First-principles data

| Compound | Case | Theory | Remark | Relaxation volume (charge +2, Fermi level at the valence band top) [Å³] | Relaxation volume (charge +2, Fermi level at the conduction band bottom) [Å³] | Slope of the formation energy with tensile biaxial strain in the (001) plane (charge +2, Fermi level at the valence band top) [meV/%] | Slope of the formation energy with tensile strain under uniaxial stress along [100] (charge +2, Fermi level at the valence band top, minimum over orientations) [meV/%] | Slope of the formation energy with tensile strain under uniaxial stress along [100] (charge +2, Fermi level at the valence band top, maximum over orientations) [meV/%] |
|---|---|---|---|---|---|---|---|---|
| 4H-carborundum | As_Si–H_i complex, lowest-energy structure taken separately for each charge | r²SCAN | the pair may not be bound; not checked against measurements | 4.6 | 5.3 | -179 | -108 | -49 |